DFT results

With r²SCAN+rVV10, we obtain for Ag4 Ba1 Te3 in P4/mmm an incompressibility of 49 GPa. Calculations on alpha-MnMoO4 with Meep, on r²SCAN with the gap of HSE06 yield a wire grid polariser extinction ratio (ER) at 365 nm of 1.4 dB and a wire grid polariser transmission at 365 nm of 94 %. With DFT (r2SCAN), we obtain for Pd2 Sr1 Zn9 in I4_1/amd a calculated energy band gap of 0.00 eV. With Eliashberg theory (on r²SCAN's linear response, with PBEsol's spin-orbit correction), we obtain for Hf1 N4 Y3 in Cmmm a r2SCAN λ⟨ω²⟩ with spin-orbit correction where applied of 623 meV² and an ω_log of 35.2 meV. Calculations on Ga2 Ge1 Te1 in I-42d (temperature: 900, bands: hse06, doping: 19) with Boltzmann transport at a constant relaxation time (r²SCAN's bands fitted to HSE06's, with spin-orbit coupling) yield a Seebeck coefficient at 900 K and a hole concentration of 10¹⁹ cm⁻³ in the constant relaxation time approximation of 397 μV/K, a hole inertial (conductivity) effective mass at 900 K for p = 10¹⁹ cm⁻³ of 0.44 mₑ, a Nv*K* (p-type, 10¹⁹ cm⁻³, 900 K) of 2.1, a p-type PF_max (900 K, τ = 10 fs) of 44.4 μW/(cm K²), a doping-optimized p-type power factor along the most favorable axis at 900 K for a 10 fs scattering time of 46.4 μW/(cm K²) and a p-type power factor anisotropy at 900 K (best-axis peak over worst-axis value at the same doping) of 1.1. Calculations on Lu2 O5 Zr1 in Cmcm with DFT (r2SCAN) yield a formation energy per atom of -3.78 eV per atom. With the Boltzmann equation for a metal (on r²SCAN's electron-phonon coupling, with PBEsol's spin-orbit correction), we obtain for La2Th3 in R-3m an electron mean free path λ at 300 K (r2SCAN, with any SOC correction) of 2.2 nm, a phonon contribution to the electrical resistivity at 300 K of 88.28 μΩ-cm, a line resistivity at 8 nm linewidth and 300 K (square cross-section, r2SCAN with any spin-orbit coupling correction) of 97.4 μΩ-cm, a Drude relaxation time at 300 K (r2SCAN, with any spin-orbit correction) of 3.8 fs, a resistivity anisotropy ρ_max/ρ_min (r2SCAN, with any spin-orbit correction) of 1.33 and a phonon-limited resistivity at 300 K along the most conductive direction (r2SCAN, with any spin-orbit correction) of 81.04 μΩ-cm. With Boltzmann equation in r²SCAN+U, we obtain for wolframite-type FeWO4 (remark: without scattering by spins) a lattice thermal conductivity anisotropy κ_max/κ_min at 300 K (r2SCAN+U) of 2.1, a lattice thermal conductivity κl along the lowest-conductivity direction, calculated with r²SCAN+U at 300 K of 3.58 W/mK and an orientation-averaged phonon thermal conductivity at T = 300 K from r²SCAN+U Boltzmann transport calculations of 5.25 W/mK.